Relaxed structures from a DFT study of CCCHCC adsorbed on Al/Co-terminated CoAl(110) precovered with 4.4 O per nm²

They can include metastable forms and reference structures, such as a clean host or a free molecule. Learned potentials proposed many of the starting structures, and made any amorphous part.

A slab (Al32Co32O4), relaxed in rev-vdW-DF2 with the first 32 atoms held:
68
Lattice="9.8332 0 0 -3.2777 9.2708 0 0 0 22.5" pbc="T T F"
Al 0 0 6
Co 2.458 0 6
Al 4.917 0 6
Co 7.375 0 6
Co -0.819 2.318 6
Al 1.639 2.318 6
Co 4.097 2.318 6
Al 6.555 2.318 6
Al -1.639 4.635 6
Co 0.819 4.635 6
Al 3.278 4.635 6
Co 5.736 4.635 6
Co -2.458 6.953 6
Al 0 6.953 6
Co 2.458 6.953 6
Al 4.917 6.953 6
Co 0.819 1.159 8.007
Al 3.278 1.159 8.007
Co 5.736 1.159 8.007
Al 8.194 1.159 8.007
Al 0 3.477 8.007
Co 2.458 3.477 8.007
Al 4.917 3.477 8.007
Co 7.375 3.477 8.007
Co -0.819 5.794 8.007
Al 1.639 5.794 8.007
Co 4.097 5.794 8.007
Al 6.555 5.794 8.007
Al -1.639 8.112 8.007
Co 0.819 8.112 8.007
Al 3.278 8.112 8.007
Co 5.736 8.112 8.007
Co 2.466 0.013 10
Al 4.932 0 10
Al 1.635 2.333 10.002
Co 4.103 2.324 9.967
Al 6.571 2.307 9.976
Al -1.634 4.621 10
Al 3.263 4.646 9.971
Co 5.732 4.628 9.967
Co 7.365 6.941 10
Al -0.003 6.955 10.024
Al 4.9 6.952 10.002
Al -3.276 9.269 10.021
Co -0.809 2.307 10.057
Co 0.81 4.647 10.058
Co 2.444 6.958 10.058
Co 4.111 9.265 10.057
Co 0.912 1.135 11.923
Co 5.704 1.243 11.87
Co 2.552 3.484 11.869
Co 7.284 3.479 11.87
Co 4.121 5.704 11.869
Co -0.92 5.818 11.924
Co 5.789 8.033 11.924
Co 0.764 8.199 11.924
Al -1.64 8.113 12.049
Al 3.297 1.196 12.077
Al 6.527 5.763 12.077
Al 4.919 3.475 12.157
Al 0.007 3.479 12.284
Al 3.278 8.105 12.284
Al 8.148 1.192 12.408
Al 1.682 5.764 12.423
O -0.268 1.965 13.204
O 0.255 4.995 13.208
O 1.931 7.365 13.208
O 4.613 8.868 13.204

A slab (Al32Co32O4), relaxed in rev-vdW-DF2 with the first 32 atoms held:
68
Lattice="9.8332 0 0 -3.2777 9.2708 0 0 0 22.5" pbc="T T F"
Al 0 0 6
Co 2.458 0 6
Al 4.917 0 6
Co 7.375 0 6
Co -0.819 2.318 6
Al 1.639 2.318 6
Co 4.097 2.318 6
Al 6.555 2.318 6
Al -1.639 4.635 6
Co 0.819 4.635 6
Al 3.278 4.635 6
Co 5.736 4.635 6
Co -2.458 6.953 6
Al 0 6.953 6
Co 2.458 6.953 6
Al 4.917 6.953 6
Co 0.819 1.159 8.007
Al 3.278 1.159 8.007
Co 5.736 1.159 8.007
Al 8.194 1.159 8.007
Al 0 3.477 8.007
Co 2.458 3.477 8.007
Al 4.917 3.477 8.007
Co 7.375 3.477 8.007
Co -0.819 5.794 8.007
Al 1.639 5.794 8.007
Co 4.097 5.794 8.007
Al 6.555 5.794 8.007
Al -1.639 8.112 8.007
Co 0.819 8.112 8.007
Al 3.278 8.112 8.007
Co 5.736 8.112 8.007
Al 0.015 -0.001 10
Co 7.382 0.014 10.001
Co -0.814 2.325 9.967
Al 1.654 2.307 9.977
Al 6.551 2.333 10.001
Co 0.815 4.629 9.967
Al 3.284 4.621 10.001
Al 8.18 4.646 9.971
Co 2.448 6.941 10.001
Al -0.017 6.952 10.002
Al 4.913 6.955 10.026
Al 1.64 9.269 10.021
Co 4.106 2.307 10.057
Co 5.726 4.648 10.058
Co 7.36 6.958 10.058
Co -0.807 9.265 10.057
Co 5.827 1.137 11.923
Co 0.784 1.242 11.871
Co 2.368 3.481 11.871
Co 7.467 3.485 11.867
Co -0.797 5.704 11.868
Co 3.994 5.819 11.925
Co 0.87 8.033 11.923
Co 5.678 8.202 11.925
Al 3.275 8.114 12.049
Al 8.212 1.198 12.079
Al 1.609 5.764 12.078
Al 0.001 3.475 12.157
Al 4.926 3.481 12.285
Al -1.64 8.104 12.285
Al 3.233 1.19 12.405
Al 6.594 5.768 12.426
O 4.648 1.967 13.204
O 5.169 4.997 13.21
O 6.845 7.369 13.21
O -0.304 8.868 13.204

A slab (Al32Co32O4), relaxed in rev-vdW-DF2 with the first 32 atoms held:
68
Lattice="9.8332 0 0 -3.2777 9.2708 0 0 0 22.5" pbc="T T F"
Al 0 0 6
Co 2.458 0 6
Al 4.917 0 6
Co 7.375 0 6
Co -0.819 2.318 6
Al 1.639 2.318 6
Co 4.097 2.318 6
Al 6.555 2.318 6
Al -1.639 4.635 6
Co 0.819 4.635 6
Al 3.278 4.635 6
Co 5.736 4.635 6
Co -2.458 6.953 6
Al 0 6.953 6
Co 2.458 6.953 6
Al 4.917 6.953 6
Co 0.819 1.159 8.007
Al 3.278 1.159 8.007
Co 5.736 1.159 8.007
Al 8.194 1.159 8.007
Al 0 3.477 8.007
Co 2.458 3.477 8.007
Al 4.917 3.477 8.007
Co 7.375 3.477 8.007
Co -0.819 5.794 8.007
Al 1.639 5.794 8.007
Co 4.097 5.794 8.007
Al 6.555 5.794 8.007
Al -1.639 8.112 8.007
Co 0.819 8.112 8.007
Al 3.278 8.112 8.007
Co 5.736 8.112 8.007
Al 4.913 0.015 10.008
Co 7.393 0.003 9.98
Co -0.81 2.311 9.97
Al 1.651 2.31 9.995
Al 6.547 2.339 9.985
Co 0.822 4.618 9.98
Al 3.274 4.637 10.019
Al 8.171 4.636 9.985
Al -0.015 6.952 10.008
Co 2.448 6.96 10.002
Al 4.914 6.956 10.02
Al -3.266 9.261 9.995
Co -0.812 9.266 10.045
Co 4.092 2.329 10.053
Co 5.717 4.649 10.06
Co 7.363 6.954 10.052
Co 0.756 1.204 11.862
Co 5.843 1.164 11.871
Co 7.423 3.442 11.892
Co 2.368 3.497 11.924
Co -0.788 5.693 11.871
Co 4.004 5.861 11.927
Co 0.879 8.07 11.928
Co 5.686 8.19 11.924
Al 8.204 1.18 12.112
Al -0.017 3.462 12.113
Al 1.61 5.783 12.06
Al 3.279 8.142 12.061
Al 3.337 1.155 12.269
Al -1.616 8.057 12.269
Al 4.994 3.43 12.459
Al 6.626 5.737 12.459
O 3.534 2.674 13.203
O 5.136 5.06 13.204
O 6.851 7.366 13.203
O -0.369 8.953 13.191

A slab (Al32Co32O4), relaxed in rev-vdW-DF2 with the first 32 atoms held:
68
Lattice="9.8332 0 0 -3.2777 9.2708 0 0 0 22.5" pbc="T T F"
Al 0 0 6
Co 2.458 0 6
Al 4.917 0 6
Co 7.375 0 6
Co -0.819 2.318 6
Al 1.639 2.318 6
Co 4.097 2.318 6
Al 6.555 2.318 6
Al -1.639 4.635 6
Co 0.819 4.635 6
Al 3.278 4.635 6
Co 5.736 4.635 6
Co -2.458 6.953 6
Al 0 6.953 6
Co 2.458 6.953 6
Al 4.917 6.953 6
Co 0.819 1.159 8.007
Al 3.278 1.159 8.007
Co 5.736 1.159 8.007
Al 8.194 1.159 8.007
Al 0 3.477 8.007
Co 2.458 3.477 8.007
Al 4.917 3.477 8.007
Co 7.375 3.477 8.007
Co -0.819 5.794 8.007
Al 1.639 5.794 8.007
Co 4.097 5.794 8.007
Al 6.555 5.794 8.007
Al -1.639 8.112 8.007
Co 0.819 8.112 8.007
Al 3.278 8.112 8.007
Co 5.736 8.112 8.007
Co 2.456 0.003 10.022
Al 1.642 2.322 9.998
Co 4.099 2.325 10.004
Al 6.564 2.3 9.984
Co 9.004 2.304 10.037
Al -1.623 4.631 10.02
Co 0.817 4.638 10.022
Al 3.286 4.632 9.982
Co 5.752 4.631 10.024
Al 4.924 6.935 9.984
Co 7.365 6.939 10.037
Al 0.003 6.957 9.998
Co 2.46 6.96 10.004
Al -3.261 9.267 10.02
Al 1.647 9.267 9.982
Co 4.113 9.267 10.024
Co 0.896 1.165 11.928
Co 5.635 1.216 11.864
Co 2.466 3.515 11.895
Co 7.299 3.469 11.877
Co -0.743 5.8 11.927
Co 3.996 5.851 11.865
Co 5.66 8.103 11.876
Co 0.827 8.15 11.896
Al 3.268 1.174 12.144
Al 1.629 5.81 12.144
Al -0.012 3.526 12.173
Al 4.822 3.506 12.226
Al 3.184 8.141 12.226
Al -1.651 8.162 12.173
Al 8.164 1.23 12.336
Al 6.527 5.867 12.335
O -0.294 2.048 13.18
O 6.147 4.309 13.163
O -1.93 6.682 13.181
O 4.509 8.942 13.164

A slab (Al32C5Co32HO4), relaxed in rev-vdW-DF2 with the first 32 atoms held:
74
Lattice="9.8332 0 0 -3.2777 9.2708 0 0 0 22.5" pbc="T T F"
Al 0 0 6
Co 2.458 0 6
Al 4.917 0 6
Co 7.375 0 6
Co -0.819 2.318 6
Al 1.639 2.318 6
Co 4.097 2.318 6
Al 6.555 2.318 6
Al -1.639 4.635 6
Co 0.819 4.635 6
Al 3.278 4.635 6
Co 5.736 4.635 6
Co -2.458 6.953 6
Al 0 6.953 6
Co 2.458 6.953 6
Al 4.917 6.953 6
Co 0.819 1.159 8.007
Al 3.278 1.159 8.007
Co 5.736 1.159 8.007
Al 8.194 1.159 8.007
Al 0 3.477 8.007
Co 2.458 3.477 8.007
Al 4.917 3.477 8.007
Co 7.375 3.477 8.007
Co -0.819 5.794 8.007
Al 1.639 5.794 8.007
Co 4.097 5.794 8.007
Al 6.555 5.794 8.007
Al -1.639 8.112 8.007
Co 0.819 8.112 8.007
Al 3.278 8.112 8.007
Co 5.736 8.112 8.007
Al 6.536 2.331 9.908
Co 7.362 0.003 9.965
Al 1.646 2.318 10.017
Co 4.098 2.317 10.042
Co 9.006 2.328 9.966
Al 3.269 4.641 9.995
Co 5.737 4.634 10.043
Al -1.642 4.672 9.986
Co 0.798 4.665 10.013
Al 4.918 6.946 10.017
Co 2.424 6.963 10.013
Al -3.269 9.265 9.977
Al 1.603 9.262 9.986
Co -2.451 6.947 10.094
Co -0.811 9.267 10.094
Al -0.031 6.975 10.151
Co 5.803 1.206 11.848
Co 7.352 3.398 11.848
Co 0.717 1.165 11.902
Co 2.366 3.591 11.907
Co 3.959 5.843 11.907
Co 5.697 8.207 11.901
Al 8.204 1.152 11.998
Al 0.046 3.383 12.053
Al 1.554 5.854 12.11
Al 3.382 8.1 12.053
Co -0.918 5.477 12.16
Co 1.087 8.309 12.16
Al 4.924 3.471 12.325
Al 3.262 1.162 12.426
Al 6.546 5.808 12.427
Al -1.481 8 12.473
O 1.854 0.378 13.189
O 3.509 2.758 13.166
O 5.124 5.043 13.166
O 6.817 7.397 13.19
C 5.239 0.182 13.379
C 8.129 4.272 13.379
C 6.045 1.205 13.766
C 7.432 3.17 13.765
C 6.801 2.144 14.498
H 6.879 2.089 15.589

A slab (Al32C5Co32HO4), relaxed in rev-vdW-DF2 with the first 32 atoms held:
74
Lattice="9.8332 0 0 -3.2777 9.2708 0 0 0 22.5" pbc="T T F"
Al 0 0 6
Co 2.458 0 6
Al 4.917 0 6
Co 7.375 0 6
Co -0.819 2.318 6
Al 1.639 2.318 6
Co 4.097 2.318 6
Al 6.555 2.318 6
Al -1.639 4.635 6
Co 0.819 4.635 6
Al 3.278 4.635 6
Co 5.736 4.635 6
Co -2.458 6.953 6
Al 0 6.953 6
Co 2.458 6.953 6
Al 4.917 6.953 6
Co 0.819 1.159 8.007
Al 3.278 1.159 8.007
Co 5.736 1.159 8.007
Al 8.194 1.159 8.007
Al 0 3.477 8.007
Co 2.458 3.477 8.007
Al 4.917 3.477 8.007
Co 7.375 3.477 8.007
Co -0.819 5.794 8.007
Al 1.639 5.794 8.007
Co 4.097 5.794 8.007
Al 6.555 5.794 8.007
Al -1.639 8.112 8.007
Co 0.819 8.112 8.007
Al 3.278 8.112 8.007
Co 5.736 8.112 8.007
Co -0.811 2.33 9.947
Al 4.902 0.009 10.002
Co 7.376 0.001 9.986
Al 1.656 2.311 10.002
Al 6.525 2.331 9.969
Co 0.811 4.623 9.998
Al 3.28 4.63 10.019
Al 8.182 4.649 10.002
Al 4.93 6.941 10.002
Al -0.006 6.953 10.019
Co 2.46 6.955 9.983
Al -3.254 9.246 9.969
Co 2.457 0.001 10.083
Co 4.1 2.316 10.082
Co 5.737 4.634 10.083
Co 7.373 6.955 10.081
Co 0.745 1.117 11.941
Al 8.235 1.215 11.882
Co 7.361 3.391 11.941
Co 2.37 3.503 11.933
Co -0.765 5.72 11.933
Co 4.02 5.874 11.916
Co 0.921 8.065 11.916
Co 5.786 1.152 11.983
Al 1.633 5.785 12.046
Al 3.279 8.113 12.027
Co 5.714 8.156 11.983
Al -0.015 3.455 12.065
Al 3.261 1.158 12.335
Al 6.561 5.777 12.335
Al 4.959 3.511 12.476
Al -1.62 8.164 12.477
O 3.555 2.691 13.22
O -1.925 6.566 13.22
C 9.642 0.293 13.256
C 6.898 2.233 13.256
O 5.162 5.116 13.251
O -0.174 8.889 13.251
C 6.683 1.046 13.824
C 5.316 8.965 13.823
C 4.014 9.15 14.341
H 3.454 8.358 14.843

A slab (Al32C5Co32HO4), relaxed in rev-vdW-DF2 with the first 32 atoms held:
74
Lattice="9.8332 0 0 -3.2777 9.2708 0 0 0 22.5" pbc="T T F"
Al 0 0 6
Co 2.458 0 6
Al 4.917 0 6
Co 7.375 0 6
Co -0.819 2.318 6
Al 1.639 2.318 6
Co 4.097 2.318 6
Al 6.555 2.318 6
Al -1.639 4.635 6
Co 0.819 4.635 6
Al 3.278 4.635 6
Co 5.736 4.635 6
Co -2.458 6.953 6
Al 0 6.953 6
Co 2.458 6.953 6
Al 4.917 6.953 6
Co 0.819 1.159 8.007
Al 3.278 1.159 8.007
Co 5.736 1.159 8.007
Al 8.194 1.159 8.007
Al 0 3.477 8.007
Co 2.458 3.477 8.007
Al 4.917 3.477 8.007
Co 7.375 3.477 8.007
Co -0.819 5.794 8.007
Al 1.639 5.794 8.007
Co 4.097 5.794 8.007
Al 6.555 5.794 8.007
Al -1.639 8.112 8.007
Co 0.819 8.112 8.007
Al 3.278 8.112 8.007
Co 5.736 8.112 8.007
Al 6.538 2.324 9.933
Al 4.899 0.014 10.008
Co 7.369 0.003 9.991
Co -0.819 2.319 9.981
Al 1.639 2.314 10.001
Co 4.091 2.331 10.014
Co 5.738 4.644 10.024
Al 8.177 4.648 9.993
Co 0.781 4.678 10.031
Al 3.264 4.662 9.967
Al 4.914 6.942 10.045
Co 2.405 6.968 10.047
Al -3.263 9.26 9.979
Co -2.441 6.944 10.1
Al -0.034 6.97 10.062
Co -0.81 9.241 10.073
Co 0.755 1.147 11.918
Co 5.727 1.298 11.928
Co 7.327 3.391 11.888
Co 2.439 3.572 11.868
Co 3.883 5.802 11.95
Co 5.734 8.216 11.92
Al 8.203 1.158 12.014
Al 0.094 3.354 12.076
Al 3.419 8.093 12.079
Al 3.222 1.299 12.191
Al 4.86 3.506 12.161
Co -1.008 5.356 12.174
Al 1.494 5.875 12.156
Co 1.171 8.452 12.206
Al 6.466 5.796 12.4
Al -1.399 7.964 12.499
O 0.082 6.901 12.921
O 2.011 0.358 13.152
O 5.088 4.974 13.195
O 6.891 7.355 13.174
C 5.387 0.148 13.442
C 8.153 4.196 13.414
C 7.509 3.095 13.825
C 6.162 1.153 13.853
C 6.953 2.056 14.574
H 7.122 1.955 15.65

A slab (Al32C5Co32HO4), relaxed in rev-vdW-DF2 with the first 32 atoms held:
74
Lattice="9.8332 0 0 -3.2777 9.2708 0 0 0 22.5" pbc="T T F"
Al 0 0 6
Co 2.458 0 6
Al 4.917 0 6
Co 7.375 0 6
Co -0.819 2.318 6
Al 1.639 2.318 6
Co 4.097 2.318 6
Al 6.555 2.318 6
Al -1.639 4.635 6
Co 0.819 4.635 6
Al 3.278 4.635 6
Co 5.736 4.635 6
Co -2.458 6.953 6
Al 0 6.953 6
Co 2.458 6.953 6
Al 4.917 6.953 6
Co 0.819 1.159 8.007
Al 3.278 1.159 8.007
Co 5.736 1.159 8.007
Al 8.194 1.159 8.007
Al 0 3.477 8.007
Co 2.458 3.477 8.007
Al 4.917 3.477 8.007
Co 7.375 3.477 8.007
Co -0.819 5.794 8.007
Al 1.639 5.794 8.007
Co 4.097 5.794 8.007
Al 6.555 5.794 8.007
Al -1.639 8.112 8.007
Co 0.819 8.112 8.007
Al 3.278 8.112 8.007
Co 5.736 8.112 8.007
Co 8.996 2.275 9.936
Al 4.916 0.013 9.988
Al 1.671 2.325 9.993
Al 6.531 2.314 9.983
Al -1.635 4.646 10.038
Co 0.834 4.638 9.977
Al 3.303 4.632 10.046
Co 2.475 6.975 9.967
Al 4.961 6.95 9.993
Al 6.571 9.222 9.962
Co 4.105 9.256 9.975
Co 4.081 2.333 10.086
Co 5.753 4.631 10.056
Co -2.424 6.932 10.12
Al 0.01 6.943 10.056
Co -0.818 9.266 10.055
Co 0.811 1.11 11.869
Co 5.789 1.111 11.904
Al -0.137 3.321 11.884
Co 7.384 3.371 11.901
Co 4.155 5.91 11.893
Co 0.95 8.123 11.904
Al 8.132 1.135 12.015
Co 2.25 3.518 12.047
Co 5.793 8.21 12.03
Co -0.557 5.613 12.071
Al 1.823 5.94 12.052
Al 3.349 8.146 12.088
Al 3.204 1.233 12.415
Al 4.774 3.56 12.417
Al 6.569 5.845 12.468
Al -1.611 8.033 12.465
O 4.66 1.938 13.181
O 6.281 4.213 13.167
C 0.834 4.64 13.2
O -0.211 8.882 13.178
C 9.742 0.088 13.296
O -1.805 6.469 13.294
C 0.432 1.22 13.797
C 1.126 3.461 13.758
C 0.634 2.372 14.528
H 0.299 2.505 15.561

A slab (Al32Co32O4), relaxed in rev-vdW-DF2 with the first 32 atoms held:
68
Lattice="9.8332 0 0 -3.2777 9.2708 0 0 0 22.5" pbc="T T F"
Al 0 0 6
Co 2.458 0 6
Al 4.917 0 6
Co 7.375 0 6
Co -0.819 2.318 6
Al 1.639 2.318 6
Co 4.097 2.318 6
Al 6.555 2.318 6
Al -1.639 4.635 6
Co 0.819 4.635 6
Al 3.278 4.635 6
Co 5.736 4.635 6
Co -2.458 6.953 6
Al 0 6.953 6
Co 2.458 6.953 6
Al 4.917 6.953 6
Co 0.819 1.159 8.007
Al 3.278 1.159 8.007
Co 5.736 1.159 8.007
Al 8.194 1.159 8.007
Al 0 3.477 8.007
Co 2.458 3.477 8.007
Al 4.917 3.477 8.007
Co 7.375 3.477 8.007
Co -0.819 5.794 8.007
Al 1.639 5.794 8.007
Co 4.097 5.794 8.007
Al 6.555 5.794 8.007
Al -1.639 8.112 8.007
Co 0.819 8.112 8.007
Al 3.278 8.112 8.007
Co 5.736 8.112 8.007
Al 4.899 0.013 10
Co -0.809 2.311 9.976
Al 1.641 2.316 10.008
Al 6.538 2.33 9.998
Co 0.829 4.628 9.975
Al 3.279 4.634 10.008
Al 8.176 4.647 10
Co 2.468 6.946 9.975
Al -0.017 6.965 9.999
Al 4.919 6.951 10.008
Al -3.276 9.27 10.01
Co 4.107 9.263 9.976
Co 2.446 0.009 10.052
Co 4.085 2.327 10.052
Co 5.723 4.644 10.052
Co 7.363 6.962 10.052
Co 5.818 1.105 11.893
Co 0.76 1.205 11.918
Co 7.452 3.418 11.893
Co 2.396 3.518 11.916
Co -0.74 5.74 11.892
Co 4.037 5.839 11.916
Co 0.898 8.054 11.892
Co 5.673 8.152 11.917
Al 8.201 1.154 12.074
Al 0.003 3.475 12.074
Al 1.644 5.79 12.074
Al 3.281 8.109 12.074
Al 3.389 1.081 12.423
Al 5.025 3.4 12.425
Al 6.665 5.715 12.424
Al -1.529 8.034 12.425
O 1.907 0.391 13.174
O 3.545 2.708 13.175
O 5.183 5.026 13.175
O 6.823 7.342 13.175
